Cu(111) substrate under thermal ALD cycles of [Cu(Me-amd)]2 followed by O2, doses: 10 Pa for 2 s then 100 Pa for 10 s, with 5 s purges, Me-amd: N,N'-dimethylacetamidinate; a mean-field microkinetic model on r2SCAN+rVV10//rev-vdW-DF2 (worse than guessing on published processes) (remark: this model missed its lab check; the growth of metal is probably false, as such processes give oxides; the precursor already loosens a ligand as it lands; the model has no sink for the precursor's carbon, so any that stays limits growth; saturation is unsure, as dense layers rebuild the surface; unlimited, CVD-like growth from an endless supply of gas); net number of Cu atoms deposited per unit area per cycle at 300 °C: 28000 atoms/nm²